First-principles data

Task: estimate the PET-OMAD-S (machine-learned potential) result for TaNbMoP$_{3}$ (space group P$\bar{6}$, No. 174).
Answer: elastic constant C44 179.8 GPa, Poisson's ratio (Hill average) 0.263, longitudinal speed of sound in a polycrystal 6.342 km/s, transverse speed of sound in a polycrystal 3.597 km/s and elastic Debye temperature 482.7 K